Simulation summary

| compound | case | functional | remark | potential energy over the perfect crystal's (at the trajectory's highest frame) [eV] |
|---|---|---|---|---|
| N2OSi2 | primary knock-on silicon atom, sinoite structure (c < b < a), 3 N and 1 O neighbours, 200-atom cell, 0 K, knock-on about 3° from [010], 31° from a bonded-neighbour direction, line of flight 0.9 Å from the N atom 1.5 Å ahead, one 51.4 eV recoil event | HSE06 on r2SCAN geometries | not checked against measurements | 39.54 |
| As2GaIn | primary knock-on indium atom, CuAu-ordered zinc blende, PKA bonded to 4 As, 144-atom supercell, 0 K, recoil ≈3° off [111], 2° from the nearest bond direction, impact parameter 0.1 Å to the As atom 2.6 Å ahead, single trajectory at E_PKA = 10.9 eV | r²SCAN | not checked against measurements | 8.86 |